DFT results

PBEsol ΔSCF on r2SCAN+rVV10 geometries predicts that a Zn atom (in C2H5Zn; bonded to C, and to 3 Ir of the surface) of reacted ZnEt2 (split into C2H5Zn (on Ir) and C2H5 (on Ir)) on adsorbate-free Ir (111) facet (adsorbed at an areal density of 0.98/nm²) (remark: its lab check passed, but had no case like this; its calibration, in a metal, may not carry over; other products may be lower) has a core-level Zn 2p3/2 binding energy (from the Fermi level, calibrated to one measured line) of 1020.77 eV.
r2SCAN ΔSCF on r2SCAN+rVV10 geometries gives a surface Zn atom (bonded to 4 O, and to O of the adsorbate; 2.5 Å below the adsorbate-free surface's top heavy atom) beside reacted CO2 (turned into CHO3 (with OH from the slab, on In and Zn)) on a-InGaZnO4 functionalized with OH at 6.9 groups/nm² (adsorbed at an areal density of 0.86/nm²) (remark: its lab check passed, but had no case like this; one small patch, and a learned potential made the glass; the surface is metastable, as it has a lower form; its calibration, in a metal, may not carry over; other products may be lower) a core-level Zn 2p3/2 binding energy (from the vacuum level of the adsorbate-free surface, calibrated to one measured line) of 1026.00 eV.
PBEsol ΔSCF on r2SCAN+rVV10 geometries predicts that a surface Zn atom (bonded to 2 O, and to 2 Cl of the adsorbate; 0.2 Å above the adsorbate-free surface's top heavy atom) beside the adsorbed product of the step MoO2Cl* → MoO2* + Cl* (earlier: MoO2Cl2 dissociates at its bond to Cl) on pristine (10-10)-oriented slab of wurtzite-phase ZnO (adsorbed at an areal density of 0.75/nm²) (remark: its lab check passed, but had no case like this; its calibration, in a metal, may not carry over; the product may have lower forms) has a core-level Zn 2p3/2 binding energy (from the vacuum level of the adsorbate-free surface, calibrated to one measured line) of 1027.01 eV.
r2SCAN ΔSCF on r2SCAN+rVV10 geometries gives a Zn atom (in CH3Zn; bonded to C, and to 2 Ni and Al of the surface) of reacted ZnMe2 (split into CH3Zn (on Al and Ni) and CH3 (on Al and Ni)) on bare NiAl(110) (coverage 1.08 per nm²) (remark: its lab check passed, but had no case like this; its calibration, in a metal, may not carry over; other products may be lower) a core-level Zn 2p3/2 binding energy (from the Fermi level, calibrated to one measured line) of 1021.29 eV.
PBEsol ΔSCF on r2SCAN+rVV10 geometries predicts that a surface Zn atom (bonded to 3 S; 0.5 Å below the surface's top heavy atom; one of 6 alike) of bare zinc-blende ZnS(110) (remark: its lab check passed, but had no case like this; its calibration, in a metal, may not carry over) has a core-level Zn 2p3/2 binding energy (from the vacuum level, calibrated to one measured line) of 1027.54 eV.
PBEsol ΔSCF on r2SCAN+rVV10 geometries gives a Zn atom (in CH3Zn; bonded to C, and to 2 Ru of the surface) of reacted ZnMe2 (split into CH3Zn (on Ru) and CH3 (on Al and Ru)) on bare RuAl(110) (coverage 1.00 per nm²) (remark: its lab check passed, but had no case like this; its calibration, in a metal, may not carry over; other products may be lower) a core-level Zn 2p3/2 binding energy (from the Fermi level, calibrated to one measured line) of 1020.89 eV.
r2SCAN ΔSCF on r2SCAN+rVV10 geometries gives a Zn atom (in CH3Zn; bonded to C, and to 3 Cu of the surface) of reacted ZnMe2 (split into CH3Zn (on Cu) and CH3 (on Cu)) on adsorbate-free Cu (111) facet (adsorbed at an areal density of 1.14/nm²) (remark: its lab check passed, but had no case like this; its calibration, in a metal, may not carry over; other products may be lower) a core-level Zn 2p3/2 binding energy (from the Fermi level, calibrated to one measured line) of 1021.25 eV.
r2SCAN ΔSCF on r2SCAN+rVV10 geometries predicts that a Zn atom (in CH3Zn; bonded to C, and to 3 Ru of the surface) of reacted ZnMe2 (split into CH3Zn (on Ru) and CH3 (on Ru)) on adsorbate-free Ru (0001) facet (adsorbed at an areal density of 0.99/nm²) (remark: its lab check passed, but had no case like this; its calibration, in a metal, may not carry over; other products may be lower) has a core-level Zn 2p3/2 binding energy (from the Fermi level, calibrated to one measured line) of 1020.85 eV.